| Formula | System | Theory | Remark | Result |
|---|---|---|---|---|
| amorphous In-Ga-Zn oxide (In:Ga:Zn = 4:1:1) | O atom (bonded to 3 In; 3.86 Å from the defect) at an O vacancy with one H 4.0 Å away (charge -1; as H on metal; the missing O was bonded to 4 In; the metals nearest to the vacant site are In at 1.7 Å, In at 1.9 Å, In at 2.0 Å, Zn at 3.7 Å and Ga at 3.8 Å) | r2SCAN | such values missed their lab check; a learned potential made the glass; metals trap two of the electrons, and in HSE06 such forms are almost never as stable as charge +1 | ¹⁷O NMR quadrupolar coupling parameter C_Q 3.62 MHz; ηQ 0.32 |
| germanium dangling bond with two Ge neighbors and one O neighbor, near the interface between Ge(001) and Al2O3 | 0.9 Å into the Ge from interface 1, the upper (001) face of Ge against Al2O3, total charge 0, reaction: Ge• + HCl → Ge-Cl + H | r2SCAN | one path at one site in one model; the released atom ends up bonded, not free; not checked against measurements | forward energy barrier 0.24 eV |
| H in place of one Mo atom in the top plane of the Mo(110) surface | H sits at the side of the vacancy, whose formation is included | BEEF-vdW on rescaled rev-vdW-DF2 geometries | the same calculation in rev-vdW-DF2 missed its lab check on pure metals; metastable, as the impurity lies lower away from the site | substitutional formation energy of H on the Mo site relative to ½ H2(g) and bulk Mo 0.94 eV; energy change on moving the impurity to this site from an equivalent site 4.4 Å below the surface -1.80 eV |
| β-Si3N4(0001) (6.0 NH2/nm², 6.0 NH/nm²) | N atom (in a molecule with no bond to the surface; bonded to N and C) of intact adsorbed benzotriazole, surface coverage 0.67 nm⁻² | HSE06 ΔSCF on r²SCAN+rVV10 geometries | its lab check passed, but had no case like this; less sure, as electrons probably drifted into a level that the hole pulls down | N 1s BE (vs. E_vac of the adsorbate-free surface, one-point calibration to experiment) 403.63 eV; N 1s binding energy shift relative to the substrate peak 3.20 eV |